DFT (PBEsol) run on Sc2GaZn (Fm-3m) finished: average DOS within approximately ±0.2 eV of the Fermi level = 0.672 states/eV per atom, avg. Fermi velocity v_F = 3.038 10⁵ m/s
HSEsol run on trigonal Y2Au4In3 (P-3m1) finished: average DOS within approximately ±0.2 eV of the Fermi level = 0.287 states/eV per atom
DFT (PBEsol) run on W2NbAl5 (I4/mmm), on the lattice of Ti2NbAl5 finished: average DOS within approximately ±0.2 eV of the Fermi level = 0.617 states/eV per atom, G_H = 56.81 GPa, VRH-averaged elastic modulus E = 151.5 GPa, C11 = 186.7 GPa, C12 = 166.4 GPa, C13 = 106.3 GPa
PBEsol+SOC run on orthorhombic MoPtAu (Cmmm) finished: average DOS within approximately ±0.2 eV of the Fermi level = 0.775 states/eV per atom
HSE12 run on TiAu4 (I4/m), -1.5% uniaxial strain along [110] finished: average DOS within approximately ±0.2 eV of the Fermi level = 0.297 states/eV per atom, strain energy = 1.093 meV atom⁻¹, stress along the uniaxial loading direction (positive for tension) = -0.961 GPa
DFT (PBEsol) run on BaAg2AlSe4 (I-42m) finished: average DOS within approximately ±0.2 eV of the Fermi level = 0.359 states/eV per atom
DFT-LDA run on hexagonal SrNbB4 (P6/mmm) finished: average DOS within approximately ±0.2 eV of the Fermi level = 0.298 states/eV per atom
DFT (PBEsol) run on NiAu4 (I4/mmm) finished: average DOS within approximately ±0.2 eV of the Fermi level = 0.497 states/eV per atom, G_H = 32.93 GPa, VRH-averaged elastic modulus E = 93.16 GPa, VRH Poisson's ratio = 0.415, speed of sound (longitudinal, polycrystalline) = 3.546 km s⁻¹, v_t (polycrystal) = 1.354 km s⁻¹
vdW-DF2 run on hexagonal Y3NiZn2Al3 (P-62m), uniaxial [0001] strain of -2% finished: average DOS within approximately ±0.2 eV of the Fermi level = 0.671 states/eV per atom, strain energy = 1.117 meV atom⁻¹, stress along the uniaxial loading direction (positive for tension) = -0.761 GPa
DFT-LDA run on HfTa2Te6 (C2/m), at 1 GPa finished: average DOS within approximately ±0.2 eV of the Fermi level = 0.571 states/eV per atom
r2SCAN meta-GGA run on tetragonal Mg4GaPb5 (P4/mmm) finished: average DOS within approximately ±0.2 eV of the Fermi level = 0.407 states/eV per atom
r2SCAN meta-GGA run on CaWMnP2 (I-4m2), -1% uniaxial strain along [100] finished: average DOS within approximately ±0.2 eV of the Fermi level = 0.531 states/eV per atom, spin polarization near the Fermi level = 4.41 %, highest spin moment of any atom = 3.191 μB
HSEsol run on rhombohedral Y4Au2ZnGa (R-3m) finished: average DOS within approximately ±0.2 eV of the Fermi level = 0.492 states/eV per atom
WC run on HfZr3N4 (C2/m), +1.5% uniaxial strain along [100] finished: average DOS within approximately ±0.2 eV of the Fermi level = 0.320 states/eV per atom
DFT-LDA run on monoclinic SrO4 (C2/c), +2.4% [100]/[010] shear strain finished: average DOS within approximately ±0.2 eV of the Fermi level = 0.999 states/eV per atom, strain energy = 0.495 meV atom⁻¹, shear stress σ_s = 0.639 GPa
DFT (PBEsol) run on orthorhombic MoPt3 (Pmmm) finished: average DOS within approximately ±0.2 eV of the Fermi level = 0.705 states/eV per atom, avg. Fermi velocity v_F = 5.346 10⁵ m/s, G_H = 142.0 GPa, VRH-averaged elastic modulus E = 367.6 GPa, energy relative to the Pmmn phase = 27.38 meV atom⁻¹, VRH Poisson's ratio = 0.295
AM05 run on NiAs-type VS, at a pressure of 5 GPa finished: average DOS within approximately ±0.2 eV of the Fermi level = 0.674 states/eV per atom, avg. Fermi velocity v_F = 3.975 10⁵ m/s
SCAN run on MgAu5 (P-62m) finished: average DOS within approximately ±0.2 eV of the Fermi level = 0.264 states/eV per atom
SCAN run on tetragonal TiTa2Ge2 (P4/mbm), +6.75% [001]/[100] shear strain finished: average DOS within approximately ±0.2 eV of the Fermi level = 0.312 states/eV per atom, strain energy = 29.02 meV atom⁻¹, shear stress σ_s = 8.586 GPa
DFT (PBEsol) run on tetragonal Sc3Ag2In (P4/mmm), lattice parameters set to Sc3Zn2In values finished: average DOS within approximately ±0.2 eV of the Fermi level = 0.865 states/eV per atom, G_H = 37.31 GPa, VRH-averaged elastic modulus E = 100.1 GPa, C11 = 134.0 GPa, C12 = 82.02 GPa, C13 = 98.20 GPa
DFT-LDA run on hexagonal BaZrAs2 (P6_3/mmc) finished: average DOS within approximately ±0.2 eV of the Fermi level = 0.201 states/eV per atom
r2SCAN meta-GGA run on trigonal CsNaCd2Sb2 (P-3m1), uniaxial [1-100] strain of +1.5% finished: average DOS within approximately ±0.2 eV of the Fermi level = 0.073 states/eV per atom, strain energy = 1.038 meV atom⁻¹, stress along the uniaxial loading direction (positive for tension) = 0.676 GPa
SOGGA11 run on Ta2TiBi (Cmcm), on the lattice of Hf2TiBi finished: average DOS within approximately ±0.2 eV of the Fermi level = 1.037 states/eV per atom
optB88-vdW run on 2H-TaS2 (P63/mmc) finished: average DOS within approximately ±0.2 eV of the Fermi level = 0.816 states/eV per atom